Simulation summary

* 4H-SiC (P63mc), Ti on Si's site next to interstitial N, 4H polytype, charge +2, spin 1/2, on the quasi-cubic site of Si, about Cs symmetry, nucleus: C with 4 Si at 1.84 to 1.89 Å, 3.76 Å from the atom with the most spin, mean of 2 alike: PBEsol on HSE06 geometries isotropic ¹³C hyperfine coupling constant 9.13 MHz, ¹³C anisotropic hyperfine parameter b (A∥ = a + 2b) 2.51 MHz, Voronoi spin population of the atom 0.022 electrons
* carbon (C) (#227), Mg at a substitutional site next to H in an interstitial position, charge 0, spin 1/2, about Cs symmetry, nucleus: C with 4 C at 1.46 to 1.56 Å, 1.46 Å from the atom with the most spin, mean of 2 alike: PBEsol on HSE06 geometries isotropic ¹³C hyperfine coupling constant -8.19 MHz, ¹³C anisotropic hyperfine parameter b (A∥ = a + 2b) 1.51 MHz, Voronoi spin population of the atom 0.007 electrons